First-principles data

* Nb3HfC4 in Pm-3m, #221, single selenium impurity atom: r²SCAN heat of solution of selenium on the carbon sublattice 1.65 eV, enthalpy of solution of Se substituting for C at the solubility limit 2.86 eV, change in supercell volume on replacing one carbon atom with selenium 15.7 Å^3
* TaTiC2 in R-3m, #166, single selenium impurity atom: r²SCAN heat of solution of selenium on the carbon sublattice 1.94 eV, enthalpy of solution of Se substituting for C at the solubility limit 3.39 eV, change in supercell volume on replacing one carbon atom with selenium 13.5 Å^3